aluminum molybdenum fluoride AlMoF6 [Fm-3m, no. 225]
functional: r2SCAN+U
mean electron effective mass: 1.50 m_e

calcium copper iridium oxide Ca5Cu2Ir2O12 [P1, no. 1]
functional: DFT-r2SCAN
formation energy: -1.96 eV/atom

YNiAl4 [Pmma]
functional: DFT-r2SCAN
volume: 17.0 Å³/atom

Ti5MnPt6 [Immm]
functional: DFT-r2SCAN
log moment slope with log volume: 0.73
hydrostatic bulk modulus: 201 GPa

intermetallic Mn3Au11 [C2/m, no. 12]
functional: DFT-r2SCAN
mean Bader charge (Mn): 1.08 e
mean Bader charge (Au): -0.30 e

intermetallic YSc2Pd2 [P4/mbm, no. 127]
functional: DFT-r2SCAN
nearest neighbours (Sc–Pd): 2.87 Å
nearest neighbours (Y–Pd): 2.94 Å

Cu3Mo2O9 [Pnma]
functional: r2SCAN shifted to the HSE06 gap
onset of direct absorption at 1 per μm: 3.51 eV
calculated onset above band gap: 0.07 eV
onset of direct absorption at 10 per μm: 3.62 eV
direct absorption at 589 nm: 0.00 per μm
efficiency of an ideal solar cell 0.5 μm thick by direct absorption: 1.2 %

Li3MnPu2Se6 [C2/m]
functional: DFT-r2SCAN
calculated band gap: 0.00 eV

La2MnCdAs2O2 [P-4m2]
functional: r2SCAN shifted to the HSE06 gap
refractive index at 589 nm (across c): 3.69
refractive index at 589 nm (along c): 3.32

rubidium chromium protactinium oxide RbCr2PaO8 [C2/m, no. 12]
functional: DFT-r2SCAN
quadrupole coupling size (Cr): 26.2 MHz
highest NQR line (Cr): 13.2 MHz

sodium protactinium hafnium sulfide Na3PaHf2S6 [C2/m, no. 12]
functional: DFT-r2SCAN
plasma frequency: 1.67 eV
rms Fermi velocity: 2.61 ×10⁵ m/s
resistivity times mean free path: 49.6 ×10⁻¹⁶ Ω m²
lowest plasma frequency: 0.68 eV
highest plasma frequency: 2.10 eV
resistivity times mean free path along best axis: 33.3 ×10⁻¹⁶ Ω m²

intermetallic Ca2LaCu9 [R-3m, no. 166]
functional: DFT-r2SCAN
reflectance (450 nm): 52 %
reflectance (550 nm): 60 %
reflectance (633 nm): 64 %
reflectance (650 nm): 66 %

cesium terbium telluride CsTbTe4 [P4/nbm, no. 125]
functional: r2SCAN+rVV10
formation energy: -1.14 eV/atom

rubidium promethium protactinium sulfide Rb2Pm2PaS6 [C2/m, no. 12]
functional: r2SCAN+rVV10
volume: 30.8 Å³/atom

YV2Ru2 [I4/mmm]
functional: DFT-r2SCAN
interband ε2 (0.5 eV): 102
interband ε2 (0.75 eV): 47
interband ε2 (1 eV): 28
interband ε2 (1.25 eV): 25
interband ε2 (1.5 eV): 24
interband ε2 (2 eV): 19

ordered Ba1.5Sr0.5Sn [Ibam, no. 72]
functional: DFT-r2SCAN
bulk over shear modulus: 1.70
longitudinal sound speed: 2.77 km/s
transverse sound speed: 1.59 km/s
mean sound speed: 1.77 km/s
Debye temperature: 149 K
minimum lattice thermal conductivity: 0.26 W/(m K)